DFT results

the gas-phase reaction Al(N(CH3)2)2Br → Al(N(CH3)2)(CH3N)Br + CH3
functional: optB88-vdW//PBE0-D3(BJ)
remark: not checked against measurements
enthalpy of reaction at 298 K: 347.2 kJ mol⁻¹

gas-phase silylation Al(CH3CH(CH3)O)(CH3)2 + SiH4 → Al(SiH3)(CH3)2 + CH3CH(CH3)OH
functional: ωB97M-V//ωB97X-D3(BJ)
remark: not checked against measurements
ΔH$_{rxn}$ at 298 K: 150.3 kJ mol⁻¹
Gibbs free energy of reaction at 100 °C and 1 bar: 135.8 kJ mol⁻¹
Gibbs free energy of reaction at 200 °C and 1 bar: 131.3 kJ mol⁻¹
Gibbs free energy of reaction at 300 °C and 1 bar: 126.6 kJ mol⁻¹
Gibbs free energy of reaction at 400 °C and 1 bar: 121.9 kJ mol⁻¹

gas-phase reaction Hf(MeCp)(NMe2)3 → Hf(MeCp)H(NMe2)2 + MeN=CH2
functional: r2SCAN-D4//PBE0-D3(BJ)
remark: not checked against measurements
enthalpy of reaction at 298 K: 183.8 kJ mol⁻¹

the gas-phase reaction EtCpH → cyclo[C(CHCH3)CHCHCHCH] + H2, EtCpH: 1-ethylcyclopentadiene
functional: RPBE//PBE0-D3(BJ)
remark: not checked against measurements
enthalpy of reaction at 298 K: 78.3 kJ mol⁻¹

the gas-phase reaction Zn(vinyl)2 → ZnH(vinyl) + C2H2
functional: CCSD(T)//PBE0-D3(BJ)
remark: not checked against measurements
enthalpy of reaction at 298 K: 162.7 kJ mol⁻¹

gas-phase reaction AlH(CH3)2 → Al(CH2)(CH3) + H2
functional: rev-vdW-DF2//PBE0-D3(BJ)
remark: not checked against measurements
enthalpy of reaction at 298 K: 249.9 kJ mol⁻¹

gas-phase silylation Ir(C2H4)2Cp + SiH4 → Ir(C2H4)2(SiH3) + CpH
functional: r2SCAN-D4//ωB97X-D3(BJ)
remark: not checked against measurements
ΔH$_{rxn}$ at 298 K: 104.4 kJ mol⁻¹

the gas-phase reaction Al(Me-amd)(C2H5)2 → Al(Me-amd) + CH3CH2CH2CH3, Me-amd: N,N'-dimethylacetamidinate
functional: PBE0-D3(BJ)
remark: not checked against measurements
enthalpy of reaction at 298 K: 151.3 kJ mol⁻¹
ΔrS at 298 K, 1 bar: 164 J/(mol K)

gas-phase reaction SeH(iPr) → Se + C3H8
functional: PBE0-D3(BJ)
remark: not checked against measurements
enthalpy of reaction at 298 K: 166.4 kJ mol⁻¹
molar reaction entropy Δ_rS_m at 298 K and 1 bar: 113 J/(mol K)

gas-phase reaction Ir(EtCp)(cod) → Ir(EtCp) + cod, cod: 1,5-cyclooctadiene
functional: r2SCAN+rVV10//PBE0-D3(BJ)
remark: not checked against measurements
enthalpy of reaction at 298 K: 497.5 kJ mol⁻¹

the gas-phase reaction SbH2Ph → SbH + C6H6
functional: ωB97M-V//PBE0-D3(BJ)
remark: not checked against measurements
enthalpy of reaction at 298 K: 62.2 kJ mol⁻¹
ΔG (298 K, 1 bar): 30 kJ mol⁻¹
ΔG (500 K, 1 bar): 7 kJ mol⁻¹
ΔG (700 K, 1 bar): -15 kJ mol⁻¹

the gas-phase reaction MoO2HF → MoO2 + HF
functional: PBE0-D3(BJ)
remark: not checked against measurements
enthalpy of reaction at 298 K: 297.3 kJ mol⁻¹
molar reaction entropy Δ_rS_m at 298 K and 1 bar: 147 J/(mol K)